Simulation summary

Compound; System; Method; ¹¹B nuclear quadrupole coupling eQV_zz/h [MHz]; Integrated spin magnetization in the atom's Voronoi volume [electrons]; Site-projected net spin of p character (PAW sphere) [electrons]
cubic boron nitride; V_B–V_N, charge +2, spin 1, about C3v symmetry, nucleus: B with 4 N at 1.56 to 1.57 Å, 2.9 Å from the atom with the most spin, mean of 3 alike; HSE06; 0.09; -0.002; -0.001